We ran PBE0-D3(BJ)/SMD//B3LYP-D4 on the cleavage of the Sn–O bond by H₃PO₄ in water for the Sn(OH)₃-OSn(OH)₃ cluster model of SnO₂ (no further explicit waters, etchant at 1 mol/L, a path on which the metal first binds the new group) (remark: this method missed its lab check; the metal has fewer neighbors than in many solids, so may react far more easily than its film; the metal may hold too few waters; ωB97M-V's barriers on metals are below measured ones; forms with a further bridge, which can be much lower, were left out) and found that its Gibbs energy barrier at 25 °C (largest rise from the reactants or any minimum reached first) is 44.4 kJ/mol and its log10 of the Eyring rate per bond in s⁻¹ (25 °C, 1 mol/L of etchant) is 5.0.
When oxygen at an interstitial site neighboring oxygen at an interstitial site in beta-N₄Si₃ (spin magnetic moments of 1 and 0 μB in charge states -1 and -2, respectively) is calculated with r²SCAN + one-dimensional multiphonon theory with HSE06 coupling (remark: from an extrapolated curve; other routes probably dominate; near or past the s-wave limit, so it only shows fast capture; such values missed their lab check badly, and real capture can be far faster), the direct multiphonon capture cross-section at 300 K (hole capture at charge -2) is 7.5e-14 cm².
When the reaction Ti(CH3CH(CH3)O)* → Ti(CH3CH(CH2)O)* + H* on Si/Ti-terminated C54-TiSi2(131) (axes a < b < c) is calculated with rev-vdW-DF2 (remark: this method puts whole depositions too far uphill), the reaction energy (each species adsorbed separately) is 0.36 eV.
We ran HSE06 on r²SCAN+rVV10 geometries on (Zn, Si)-codoped w-Al₀.₆₇Sc₀.₃₃N with Zn on 8.33% and Si on 8.33% of cation sites (zero pressure, single Al₂₄Sc₁₆Si₄Zn₄N₄₈ SQS realization, uniform (no nucleation or domain walls) switching through the layered hexagonal structure) and found that its computed band gap (at the transition state) is 2.69 eV.
We ran rev-vdW-DF2 on the reaction Ir(EtCp)(CO)2* → Ir(EtCp)(CO)* + CO* on Ir(111) (remark: this method missed its lab check; an adsorbate's ring lies on the surface, and has nearly left its metal) and found that its activation barrier from the adsorbed reactant is 0.19 eV.
When a P atom (bonded to 3 Cl, and to Al of the surface) of intact adsorbed PCl3 on clean α-Al₂O₃(0001) slab (at a coverage of 0.73/nm²) is calculated with r²SCAN on r²SCAN+rVV10 geometries (remark: at best metastable, as a reacted form is lower; less sure, as electrons probably drifted into a level that the hole pulls down), the Bader charge of P (with the core hole, counting its charge) is 0.77 e and the adsorbate's gain of Bader electrons with the core hole (which overstates the charge transfer) is 0.32.
We ran DFT-HSE06 on oxygen vacancy in amorphous indium–gallium–zinc oxide (In:Ga:Zn atomic ratio 1:3:2) (168-atom supercell, sample 1) (remark: a learned potential made the glass; not checked against measurements; the RPA puts such levels lower in energy; corrected for the glass's own relaxation) and found that its transition level below conduction band (+2/0, between each charge's most stable site) is -0.10 eV.
When the etch step (*Si)3CH + H(g) → (*Si)2CH2 + *Si• (H• breaking the C-Si back bond, from the C side) on 4H-SiC(000-1), with one H on each top C atom (0.98 nm² cell) is calculated with transition-state theory on HSE06-D3(BJ)//r²SCAN+rVV10 with a CCSD(T) cluster correction (remark: this method missed its lab check on barriers; a lower path may exist; on the hexagonally stacked one of this polytype's two terraces; semilocal DFT tends to lower or remove radicals' barriers), the log10 of the rate of crossing the barrier in s⁻¹ (from the gas at 1 Torr, per free site, 25 °C) is -18.5, the log10 of the rate of crossing the barrier in s⁻¹ (from the gas at 1 Torr, per free site, 250 °C) is -8.3 and the log10 of the rate of crossing the barrier in s⁻¹ (from the gas at 1 Torr, per free site, 600 °C) is -2.9.
When the reaction Ru(EtCp)(dmpd)* + O* → Ru(dmpd)* + cyclo[C(CH2CH3)CHCH(O)CHCH]* on Ru(10-11) (dmpd: 2,4-dimethylpentadienyl) is calculated with harmonic transition-state theory on rev-vdW-DF2 (remark: this method missed its lab check on barriers; only an estimate, as no saddle converged), the log10 of the forward rate constant in s⁻¹ (200 °C, per site at unit coverages) is -2.1, the log10 of the forward rate constant in s⁻¹ (300 °C, per site at unit coverages) is 0.6, the log10 of the forward rate constant in s⁻¹ (400 °C, per site at unit coverages) is 2.5 and the log10 of the backward rate constant in s⁻¹ (300 °C, per site at unit coverages) is -18.0.
When an O atom (in GeH3O3; bonded to O and Ge) of the adsorbed product of the step O-GeH3* + O3 → O-GeH2(OOOH)* (earlier: Ge2H6 binds at O-H and loses GeH3 as GeH4; GeH3 = germyl) on (101)-oriented α-cristobalite SiO₂ with a single-silanol surface concentration of 4.9 × 10¹⁴ cm⁻² (at a coverage of 0.61/nm²) is calculated with r²SCAN ΔSCF on r²SCAN+rVV10 geometries (remark: not checked against measurements; the product may have lower forms), the core-level O 1s binding-energy shift (relative to O bonded to O in gaseous O3) is -3.08 eV, the initial-state part of the O 1s shift (relative to O bonded to O in gaseous O3) is -1.31 eV and the final-state (screening) part of the O 1s shift (relative to O bonded to O in gaseous O3) is -1.77 eV.
When platinum on the titanium site in rutile O₂Ti (P4₂/mnm) (spin magnetic moments of 2 and 1 μB in charge states +2 and +1, respectively) is calculated with DFT-r2SCAN (remark: the spin is unsure; depends on the cell's size; the host also self-traps holes; from an extrapolated curve; such barriers missed their lab check, and real ones can be far lower), the classical capture barrier from the configuration-coordinate curves (hole capture at charge +1) is 0.08 eV and the Marcus capture barrier (hole capture at charge +1) is 0.08 eV.
When the reaction MoF6* + H* → MoF5* + HF* on Si-terminated tetragonal MoSi2(112) precovered with 7.3 H per nm² (1.24 nm² cell) is calculated with r²SCAN+rVV10//rev-vdW-DF2 (remark: the same calculation in rev-vdW-DF2 missed its lab check on clean surfaces' barriers; the layer rearranges into a higher form than its reference, and a lower one may exist; a ligand has nearly left the adsorbed molecule; a lower path, on which other bonds change too, may exist), the activation barrier from the separately adsorbed reactants is 2.95 eV.
When gaseous SnBrI (name: bromoiodotin) is calculated with binary-encounter-Bethe (BEB) theory on G0W0 levels//ωB97X-D3(BJ) (remark: not checked against measurements), the electron energy at the peak of the ionization cross section is 52 eV.
We ran HISS on an O vacancy near the interface of SiO₂ on a Si₀.₇₅Ge₀.₂₅(001) layer strained to the Si lattice (2.0 Å into the amorphous SiO2 from interface 1, total charge 0, reaction: Si-Si + HF → Si-F + H-Si) (remark: one path at one site in one model; may include a change elsewhere in the stack; not checked against measurements) and found that its energy of the initial state relative to the neutral site alone and HF in the gas is -0.06 eV, its energy of the transition state relative to the neutral site alone and HF in the gas is 1.13 eV and its energy of the final state relative to the neutral site alone and HF in the gas is -1.82 eV.
We ran BEEF-vdW on rev-vdW-DF2 geometries on an ordered monolayer of the carboxylic acid C12H25NO2 (R-COOH → RCOO* + ½ H2, R = 11-aminoundecyl) on pristine TiN(100) (3.2 molecules/nm², 2 per cell) (remark: this kind of calculation missed its lab check; such changes were mostly too negative) and found that its change in work function on coating is 0.44 eV.
We ran DFT-r2SCAN on migration of the sulfur interstitial in cubic AsB (F-43m) (path: the lowest for long-range travel, charge 0) (remark: an unconfirmed saddle; not checked against measurements) and found that its migration barrier at a hydrostatic volume change of -1.5% is 1.035 eV, its migration barrier at a hydrostatic volume change of +1.5% is 0.962 eV, its migration barrier at -2% biaxial strain in the (001) plane in the most favourable orientation is 1.068 eV, its migration barrier at +2% biaxial strain in the (001) plane in the most favourable orientation is 0.890 eV, its migration barrier at -1% strain under uniaxial stress along [110] in the most favourable orientation is 0.972 eV and its migration barrier at +1% strain under uniaxial stress along [110] in the most favourable orientation is 0.976 eV.
When PH3 adsorbed on diamond(111), with one H on each top C atom (coverage 1.14 per nm², intact) is calculated with HSE06-D3//r²SCAN+rVV10 (remark: not checked against measurements), the adsorption energy (negative if bound) is -0.20 eV.
When Zn on Si's site next to interstitial Na in diamond cubic Si (Fd-3m) (net spin 1 μB at charge 0 and 0 μB at charge -1) is calculated with DFT-HSE06, the transition level above valence band (0/-1) is 0.30 eV and the transition level below conduction band (0/-1) is 0.84 eV.
We ran DFT-HSE06 on Si on Hf's site next to a vacancy of O in HfO2 (Pca21) (charge -1, spin 1/2, on the O site with 3 Hf at a mean 2.10 Å, about C1 symmetry, nucleus: O with 3 Hf at 2.05 to 2.11 Å, 3.01 Å from the atom with the most spin) (remark: the electron may be partly the host's own) and found that its isotropic ¹⁷O hyperfine coupling a is -10.7 MHz, its axial ¹⁷O hyperfine coupling b (A∥ = a + 2b) is -1.49 MHz, its quadrupole coupling eQVzz/h of ¹⁷O is 1.69 MHz, its field-gradient asymmetry η is 0.63, its net spin on the atom (in its Voronoi cell) is 0.022 electrons and its net s spin on the atom (in its PAW sphere) is 0.001 electrons.
When Fe on Si's site in Ti5Si3 (P63/mcm) is calculated with DFT-r2SCAN, the magnetic moment of Fe is 2.19 μB, the relaxation volume is 0.1 Å³, the shortest Fe-Ti distance is 2.58 Å and the shortest Fe-Si distance is 2.84 Å.
When antipolar o-ZrO₂ (Pbca) with Sn substituted at 6.25% of the cation sites (film constrained in plane to the (111) net of the polar phase, biaxially strained by -2%, own lowest-energy orientation, alloy modeled by one Zr₃₀Sn₂O₆₄ SQS) is calculated with HSE06 on r²SCAN+rVV10 geometries (remark: not checked against measurements), the highest filled level relative to the polar Pca21 film's (aligned at the anions) is -0.12 eV and the lowest empty level relative to the polar Pca21 film's (aligned at the anions) is -0.12 eV.
We ran r²SCAN+rVV10 on the etch step (*Ge)SiHF2 → *GeF + SiHF(g) (SiHF leaving) on Ge(111), with one H on each top Ge atom (1.25 nm² cell) (remark: this method missed its lab check on desorption) and found that its reaction energy (to the separated products) is 3.69 eV.
When a single Os atom adsorbed on monolayer MoTe₂ is calculated with transition-state theory on r²SCAN+rVV10 (remark: this method missed its lab check on barriers; the adatom is metastable, as it's lower once it enters or rearranges the surface), the rate per path of hopping in the easiest direction (25 °C) is 2.9e-12 s⁻¹, the rate per path of hopping in the easiest direction (100 °C) is 2.3e-07 s⁻¹, the rate per path of hopping in the easiest direction (250 °C) is 0.089 s⁻¹ and the rate per path of hopping in the easiest direction (400 °C) is 110 s⁻¹.
When O at an interstitial site in amorphous InGaZnO₄ formed by cooling at 270 K/ps (at a site where it rests at charge 0 as a peroxide ion, with O bonded to Zn at 2.00 Å, In at 2.07 Å, Ga at 2.30 Å, and O bonded to Ga at 1.95 Å, In at 2.31 Å, In at 2.56 Å) is calculated with HISS (remark: a learned potential made the glass; not checked against measurements, and a related check on crystals missed; a single hole may be bound too weakly; one site in one model; includes a lasting rearrangement of the glass), the effective correlation energy U is -0.42 eV.
When (La,Nb)-codoped HfO₂ in the non-polar Pbcn phase, with La on 6.25% and Nb on 6.25% of cation sites (film constrained in plane to the (001) net of the polar phase, biaxially strained by 0%, own lowest-energy orientation, alloy modeled by one Hf₂₈La₂Nb₂O₆₄ SQS) is calculated with DFT-r2SCAN (remark: not checked against measurements), the shortest edge of the pseudocubic cell is 5.070 Å, the middle edge of the pseudocubic cell is 5.276 Å and the longest edge of the pseudocubic cell is 5.656 Å.
We ran PBEsol on r²SCAN geometries on Ru interstitial in a-SrTiO₃ (averaged over the lowest-energy site in each cell) (remark: not checked against measurements; a learned potential made the glass) and found that its transition level above valence band (+1/0) is 2.05 eV.
When the reaction Ga* + 3 F* + HNMe2(g) → GaF2(NMe2)(g) + HF(g) at the added Ga atom (originally bonded to 6 F) on GaF₃(01-12) carrying one additional GaF₃ formula unit (in-plane supercell area: 2.01 nm2) is calculated with HSE06-D3(BJ)//r²SCAN+rVV10 (remark: r2SCAN+rVV10 missed its lab check on which materials etch), the overall reaction energy per atom removed is 2.68 eV.
When Rh(hfac)(CO)2 adsorbed on Rh(211) precovered with 5.6 NH per nm² (1.78 nm² cell, hfac: hexafluoroacetylacetonate) is calculated with rev-vdW-DF2 (remark: this method missed its lab check on clean surfaces; it binds differently on the clean surface), the change in adsorption energy from the clean surface (positive if weaker) is 1.30 eV.
When iron on the lanthanum site in hexagonal La₂O₃ (charge +3, spin 2, about C1 symmetry, nucleus: La with 7 O at 2.31 to 2.71 Å, 6.01 Å from the atom with the most spin) is calculated with r²SCAN on HSE06 geometries (remark: hardly checked against measurements for such a metal; this charge is never the stable one; a lower, rearranged state exists; the isotropic part lacks core polarization), the isotropic ¹³⁹La hyperfine coupling a is 3.18 MHz and the axial ¹³⁹La hyperfine coupling b (A∥ = a + 2b) is 9.36 MHz.
When hydrogen at an interstitial site neighboring tantalum on the zirconium site in monoclinic O₂Zr (charge +1, spin 1/2, about C1 symmetry, nucleus: O with 1 H at 1.92 Å, 1 Ta at 2.06 Å and 2 Zr at 2.10 to 2.17 Å, 2.06 Å from the atom with the most spin) is calculated with r²SCAN on HSE06 geometries (remark: this charge is never the stable one), the quadrupole coupling eQVzz/h of ¹⁷O is -1.59 MHz and the net spin on the atom (in its Voronoi cell) is 0.035 electrons.
We ran PBEsol on HSE06 geometries on scandium on the gallium site neighboring cadmium on the gallium site in GaN (charge 0, spin 1/2, about Cs symmetry, nucleus: Ga with 4 N at 1.89 to 1.96 Å, 3.92 Å from the atom with the most spin, mean of 2 alike) (remark: the isotropic part lacks core polarization) and found that its isotropic ⁶⁹Ga hyperfine coupling a is -10.1 MHz and its axial ⁶⁹Ga hyperfine coupling b (A∥ = a + 2b) is -0.55 MHz.
We ran HSE06 on r²SCAN+rVV10 geometries on a 4-layer stack of MoSi2N4 in AbBcBbA CaAbAaC AbBcBbA BcCaCcB stacking (sites lettered from the bottom, anions in capitals) (remark: not checked against measurements) and found that its valence band maximum relative to the vacuum above (at Γ) is -5.588 eV, its share of the valence band maximum on layer 1 from the bottom is 6 %, its share of the valence band maximum on layer 2 from the bottom is 87 %, its share of the valence band maximum on layer 3 from the bottom is 7 %, its share of the valence band maximum on layer 4 from the bottom is 0.00 % and its conduction band minimum relative to the vacuum above (at K) is -3.492 eV.